Simulation summary

Q: What does TASK give for tetragonal Ga2SbBi [I-42d]?
A: The calculated band-gap energy is 0.00 eV.

Task: estimate the hybrid DFT (HSE06) result for tetragonal Ti-Co-Al compound TiCo2Al2 [I4/mmm] (4 GPa) (remark: doubtful: it relaxed to a cell whose proportions differ from the given one's by over 8%).
Answer: calculated band-gap energy 0.00 eV